Simulation summary

compound & symmetry & case & theory & remark & E$_{surf}$ [J m-2] & measured \\
\hline
CaMgSi(010) slab & Pnma & 6.6 Å slab & PET-OMat-S+D3(BJ) (machine-learned potential) & - & 1.26 & - \\
Mg6S3Te2Se & P31m & (10-10) surface, 19.2 Å film & LDA & doubtful: it includes the strain energy of another functional's geometry & 0.43 & - \\
wurtzite CdTe(10$\bar{1}$0) slab & - & 16.2 Å slab & bond-order (force field) & - & 0.49 & - \\
ZrTiN2 & P-6m2 & (11-20) surface, 9.1 Å film & vdW-DF-cx & doubtful: it includes the strain energy of another functional's geometry & 3.11 & - \\
D0c Pt$_3$Al(101) slab & - & 8.9 Å slab & PET-MAD-S 1.6 (machine-learned potential) & - & 1.71 & - \\
β-Si$_3$N$_4$(0001) slab & - & 5.9 Å slab & PBE & - & 2.54 & Si3N4 (phase not stated): mean surface energy 1.8 J/m² (clean powder) \\
Cd$_2$SSe(11$\bar{2}$0) slab & R3m & 4.2 Å slab & MACE-MPA-0 (machine-learned potential) & - & 0.22 & - \\
Ta$_2$C(001) slab & Pbcn & 8.1 Å slab & PBEsol & - & 3.95 & - \\